Cu$_2$In$_4$Ni in R$\bar{3}$m, #166 was studied in SevenNet-0 (machine-learned potential), where its lowest zone-center optical phonon frequency (negative if imaginary) equals 60.82 cm-1. Within r²SCAN, As$_5$In$_6$P in C222, #21 is found to have a lowest zone-center optical phonon frequency (negative if imaginary) of 53.05 cm-1, an average κ$_L$ at 300 K of 24.21 W/m-K and a κ$_l$,avg (300 K, no isotope scattering) of 24.25 W/m-K. Within BEEF-vdW, AgCuHf in I4mm, #107 is found to have a lowest zone-center optical phonon frequency (negative if imaginary) of 123.8 cm-1. Within HISS, PPt$_5$Ti in P4/mmm, #123 is found to have a lowest zone-center optical phonon frequency (negative if imaginary) of 72.68 cm-1. Within GGA-PBEsol, AuBaGe$_2$Pt in I$\bar{4}$m2, #119 is found to have a lowest zone-center optical phonon frequency (negative if imaginary) of -42.72 cm-1. CdF$_2$H$_2$O$_2$Sr in Pm, #6 (using the CaCdH$_2$O$_2$F$_2$ cell parameters) was studied in r²SCAN+D3(BJ)-ATM, where its lowest zone-center optical phonon frequency (negative if imaginary) equals 43.50 cm-1, its ⟨ε$_∞$⟩ equals 2.623 and its zero-frequency electronic refractive index (directional average) equals 1.619. Within GGA-PBEsol, CN$_3$Zr$_4$ in Pm, #6 is found to have a lowest zone-center optical phonon frequency (negative if imaginary) of 135.6 cm-1, a λ$_{ep}$ of 0.520 and an electronic MFP λ$_e$ (T = 300 K) of 3.977 nm. ordered ZnS$_{0.6}$Te$_{0.4}$ in C2, #5 (-3% uniaxial strain parallel to [010]) was studied in GGA-PBEsol, where its lowest zone-center optical phonon frequency (negative if imaginary) equals 72.34 cm-1. Within GGA-PBEsol, MgPd$_5$Se in P4/mmm, #123 is found to have a lowest zone-center optical phonon frequency (negative if imaginary) of 90.36 cm-1, an e-ph resistivity at 300 K (I ∥ ab) of 29.53 μΩ-cm, a phonon-limited resistivity along the c axis at 300 K of 17.32 μΩ-cm, a λ$_{ep}$ of 0.241 and an electronic MFP λ$_e$ (T = 300 K) of 13.37 nm. AgPd$_2$Zn in Fm$\bar{3}$m, #225 was studied in HISS, where its lowest zone-center optical phonon frequency (negative if imaginary) equals 140.5 cm-1. MoNi3 in R-3m was studied in EAM (force field), where its lowest zone-center optical phonon frequency (negative if imaginary) equals 50.07 cm-1. Within r²SCAN+D3(BJ), Pt$_3$Se$_5$Te in P3m1, #156 is found to have a lowest zone-center optical phonon frequency (negative if imaginary) of 28.05 cm-1. Within GGA-PBEsol, NbNi$_4$V$_3$ in I4/mmm, #139 is found to have a lowest zone-center optical phonon frequency (negative if imaginary) of 85.68 cm-1. Within optPBE-vdW, CuLuSe$_2$ in R$\bar{3}$m, #166 is found to have a lowest zone-center optical phonon frequency (negative if imaginary) of 49.96 cm-1. O$_2$SbY$_2$ in I4/mmm, #139 was studied in r²SCAN, where its lowest zone-center optical phonon frequency (negative if imaginary) equals 67.75 cm-1. Within GGA-PBEsol, BiInO$_3$ in R$\bar{3}$, #148 (at p = 2 GPa) is found to have a lowest zone-center optical phonon frequency (negative if imaginary) of 99.92 cm-1, a ⟨ε$_∞$⟩ of 6.387, a zero-frequency electronic refractive index (directional average) of 2.527 and a signed birefringence (n$_ε$ − n$_ω$) of -0.062. Within MACE-MPA-0+D3(BJ) (machine-learned potential), CaAgSeCl in R-3m (+3% biaxial strain in the (0001) plane) is found to have a lowest zone-center optical phonon frequency (negative if imaginary) of 44.56 cm-1. Within PET-OMAD-S+D3(BJ) (machine-learned potential), W4S3Se5 in P3m1 (-1.2% biaxial strain in the (0001) plane) is found to have a lowest zone-center optical phonon frequency (negative if imaginary) of 21.76 cm-1. Within HSE, Al$_2$As$_4$BGa in P3m1, #156 (using the GaAl$_2$BP$_4$ cell parameters) is found to have a lowest zone-center optical phonon frequency (negative if imaginary) of 37.05 cm-1. BrF$_2$Li in R$\bar{3}$m, #166 was studied in PET-MAD-S 1.6 (machine-learned potential), where its lowest zone-center optical phonon frequency (negative if imaginary) equals 106.1 cm-1. Within SOGGA, Ga$_3$LaNi in I4mm, #107 is found to have a lowest zone-center optical phonon frequency (negative if imaginary) of 85.00 cm-1. Within MACE-MPA-0 (machine-learned potential), Ge$_2$LuSc in Amm2, #38 is found to have a lowest zone-center optical phonon frequency (negative if imaginary) of 93.83 cm-1. GeInLa in P3m1, #156 was studied in PET-OMAD-S (machine-learned potential), where its lowest zone-center optical phonon frequency (negative if imaginary) equals 116.2 cm-1. ordered RuSi$_{0.5}$Ge$_{1.5}$ in P3m1, #156 was studied in PET-OMat-S (machine-learned potential), where its lowest zone-center optical phonon frequency (negative if imaginary) equals -32.73 cm-1.